We ran HSE on lanthanum on the hafnium site (4-fold site) in Hf3Ge2 in P4/mbm (1 of 18 replaced) and found that its DOS near EF (about ±0.4 eV) is 0.512 states/eV per atom.